1. gaseous Sn(SiH3)3, name: tris(silyl)tin: r2SCAN-D4//ωB97X-D3(BJ) (remark: not checked against measurements) IP_vert 7.52 eV, ionization energy (adiabatic) 6.90 eV, EA_v 1.70 eV, AEA 2.56 eV, vertical detachment energy (VDE) of the anion 3.26 eV